Computed values

carbon substituting for silicon with added hydrogen close to the interface of SiO2 with the (0001) and (000-1) faces of 4H-SiC (6.4 Å into the 4H-SiC from interface 2, the C face, (000-1), of 4H-SiC against SiO2) was studied in HSE (remark: one site in one model; not checked against measurements), where its hydrogen binding energy (> 0 if bound) relative to the interstitial 7.0 Å within 4H-SiC, EF at the CBM of 4H-SiC equals 0.84 eV.